Calculated properties

crystal, symmetry, functional, result
Sn-doped Si(001) with −1% applied strain in As ambient (Δμ_As = −0.1 eV), -, VASP (PBE), surface formation energy 0.399 J/m²; chemical potential at which the surface clears -0.885 eV; avg. surface stress 1.69 N/m; phase-boundary distance 0.78 eV; seg. energy -0.527 eV
H6Mg2Os, P-3m1, r2SCAN, net magnetization 0.00 Bohr magnetons per atom
10^19.9 cm⁻³ Al-doped 4H-SiC from growth at 1800 °C and anion share 0.7, -, our DFT code (r²SCAN), log10 of the free hole concentration p in cm⁻³ 19.25; log10 of the number of compensating elementary charges per cm³ 15.14; supersaturation expressed as a chemical potential difference -0.301 eV
O6SY2, C2/c, r2SCAN, self-trapping energy of the hole polaron 0.83 eV; ε_STH − ε_VBM 2.29 eV